Relaxed structures from a DFT study of the ligand transfer F* + Al(CH3)3 → CH3* + AlF(CH3)2, which hands CH3 to a top Si atom (originally bonded to 3 O and 1 F) on amorphous SiO2 with 4.1 F per nm²

They can include metastable forms and reference structures, such as a clean host or a free molecule. Learned potentials proposed many of the starting structures, and made any amorphous part.

A slab (AlC3F6H15O54Si29), relaxed in r2SCAN+rVV10 with the first 43 atoms held:
108
Lattice="12.0481 0 0 -0.1842 12.0409 0 0 0 27.5" pbc="T T F"
H 6.495 8.504 6
H 1.397 2.37 6.221
H 5.891 4.253 6.189
H 11.44 11.547 6.235
O 0.269 11.591 6.618
O 0.771 2.226 6.933
O 8.161 3.645 7.092
H 10.633 4.226 7.212
Si 6.606 3.958 7.436
Si 6.571 8.685 7.449
Si 0.771 0.764 7.654
O 7.192 10.182 7.743
H 2.94 4.14 7.884
Si 9.444 3.98 8.027
O 5.941 2.668 8.148
O 7.549 7.546 8.092
O 5.076 8.57 8.086
O 2.237 0.405 8.21
O 6.488 5.182 8.481
O 9.145 0.083 8.704
O 11.695 0.874 8.784
O 9.067 5.368 8.81
O 3.884 10.753 8.875
O 9.703 2.679 8.951
Si 7.654 6.183 8.968
Si 7.948 10.878 9
Si 3.326 0.06 9.347
Si 10.2 1.178 9.301
Si 2.994 4.342 9.335
Si 4.285 9.267 9.312
Si 5.335 2.545 9.649
O 8.806 9.659 9.647
O 4.435 1.199 9.654
O 2.707 5.875 9.705
O 2.968 8.441 9.835
O 4.384 3.811 9.963
O 1.833 3.47 10.075
O 6.863 11.426 10.101
O 7.36 6.45 10.524
O 5.329 9.28 10.562
Si 2.962 7.071 10.73
O 2.308 11.819 10.685
O 6.532 2.605 10.753
O 10.295 1.098 10.918
Si 9.24 9.616 11.223
O 11.599 3.314 11.387
O 4.427 6.941 11.414
Si 1.165 3.293 11.53
O 8.94 3.232 11.64
O 9.221 8.061 11.608
O 10.676 10.264 11.568
Si 7.032 11.508 11.706
O 1.751 7.079 11.806
Si 10.342 2.435 11.855
Si 7.984 7.056 11.888
Si 5.262 8.266 11.865
Si 7.551 2.475 11.969
O 7.846 0.887 12.122
O 1.677 1.892 12.147
O 8.093 10.364 12.108
Si 2.104 0.333 12.162
O 1.557 4.54 12.478
O 6.697 7.847 12.487
O 5.62 11.348 12.471
O 11.45 6.115 12.685
O 0.667 11.522 12.725
Si 1.027 6.036 12.828
O 8.697 5.989 12.871
O 4.379 8.964 13.013
Si 11.332 10.73 12.99
O 3.414 0.214 13.126
O 10.455 2.065 13.415
O 7.002 2.932 13.419
Si 10.134 6.082 13.64
Si 4.682 11.857 13.686
O 10.231 11.576 13.83
O 11.637 9.408 13.861
O 1.456 6.359 14.338
Si 9.955 0.943 14.464
O 5.663 0.963 14.486
F 10.207 4.769 14.507
O 10.147 7.362 14.618
Si 4.132 9.074 14.605
Si 6.979 1.895 14.677
O 8.367 1.061 14.788
O 4.452 10.691 14.85
O 2.635 8.632 14.897
Si 11.088 8.573 15.133
F 5.22 8.202 15.322
Si 1.745 7.42 15.547
F 10.717 1.167 15.814
F 6.772 2.728 15.984
O 0.301 8.046 15.973
F 10.201 9.487 16.048
H 2.248 0.204 16.208
H 3.441 1.499 16.343
H 3.531 6.189 16.655
H 6.914 11.056 16.729
C 3.118 0.547 16.777
Al 4.353 11.252 16.827
C 2.572 6.615 16.956
F 3.818 9.666 17.112
H 1.954 5.812 17.362
C 6.192 11.543 17.393
H 6.658 0.555 17.47
H 2.764 7.349 17.74
H 2.754 0.778 17.783
H 6.356 11.105 18.383
